First-principles data

derived from AFQMC on cohesion (with the RPA's size correction) gives BeZnO₂ in I4̄2d an electron correlation contribution to the cohesive energy of 1.51 eV/atom. derived from AFQMC on cohesion (with the RPA's size correction) predicts that ordered Ga₀.₅Al₀.₅As₀.₅P₀.₅ in R3m has an electron correlation contribution to the cohesive energy of 1.65 eV/atom. derived from AFQMC on cohesion (with the RPA's size correction) gives InGaAsP in R3m an electron correlation contribution to the cohesive energy of 1.64 eV/atom. derived from AFQMC on cohesion (with the RPA's size correction) predicts that LiGe2N3 in Cmc21 has an electron correlation contribution to the cohesive energy of 2.14 eV/atom. derived from AFQMC on cohesion (with the RPA's size correction) gives Sn₃BaS₄ in R3̄m an electron correlation contribution to the cohesive energy of 2.05 eV/atom. derived from AFQMC on cohesion (with the RPA's size correction) gives zinc-blende CdSe in F-43m an electron correlation contribution to the cohesive energy of 1.03 eV/atom. derived from AFQMC on cohesion (with the RPA's size correction) predicts that NaRbS in P4/nmm has an electron correlation contribution to the cohesive energy of 1.03 eV/atom. derived from AFQMC on cohesion (with the RPA's size correction) gives AlZn₂CuTe₄ in I4̄2m an electron correlation contribution to the cohesive energy of 1.37 eV/atom. derived from AFQMC on cohesion (with the RPA's size correction) gives LiSi2N3 in Cmc21 an electron correlation contribution to the cohesive energy of 2.05 eV/atom. derived from AFQMC on cohesion (with the RPA's size correction) predicts that AgAlO2 in P63/mmc has an electron correlation contribution to the cohesive energy of 1.97 eV/atom. derived from AFQMC on cohesion (with the RPA's size correction) predicts that Al₂CaO₄ in P2₁/m has an electron correlation contribution to the cohesive energy of 1.84 eV/atom. derived from AFQMC on cohesion (with the RPA's size correction) predicts that CdSr₃S₄ in Pmmm has an electron correlation contribution to the cohesive energy of 1.26 eV/atom. derived from AFQMC on cohesion (with the RPA's size correction) gives BeGeN2 in Pna21 an electron correlation contribution to the cohesive energy of 2.06 eV/atom. derived from AFQMC on cohesion (with the RPA's size correction) predicts that Si2ON2 in Cmc21 has an electron correlation contribution to the cohesive energy of 2.09 eV/atom. derived from AFQMC on cohesion (with the RPA's size correction) predicts that triclinic CaGe₂O₅ has an electron correlation contribution to the cohesive energy of 2.05 eV/atom. derived from AFQMC on cohesion (with the RPA's size correction) gives PbLi₂O₃ in C2/c an electron correlation contribution to the cohesive energy of 1.97 eV/atom. derived from AFQMC on cohesion (with the RPA's size correction) predicts that Li4CdO3 in Imm2 has an electron correlation contribution to the cohesive energy of 1.48 eV/atom. derived from AFQMC on cohesion (with the RPA's size correction) predicts that ordered Mg₀.₅Cd₀.₅O in R3̄m has an electron correlation contribution to the cohesive energy of 1.66 eV/atom. derived from AFQMC on cohesion (with the RPA's size correction) gives Rb₃Te₂S in P6̄2m an electron correlation contribution to the cohesive energy of 1.12 eV/atom. derived from AFQMC on cohesion (with the RPA's size correction) predicts that NaCl-type BaSe has an electron correlation contribution to the cohesive energy of 1.29 eV/atom.